Simulation summary

crystal, system, functional, remark, C 1s XPS peak position on a binding-energy scale zeroed at the adsorbate-free surface's vacuum level and calibrated with one measured line [eV]
α-cristobalite SiO2(101) with 4.9 Si-CH3 per nm², "surface C atom (bonded to 3 H, and to O of the adsorbate; 0.3 Å above the adsorbate-free surface's top heavy atom) beside reacted atomic O (turned into CH3O (with CH3 from the slab, on Si)), coverage 0.61 per nm²", r2SCAN ΔSCF on r2SCAN+rVV10 geometries, "its lab check passed, but had no case like this; other products may be lower", 291.61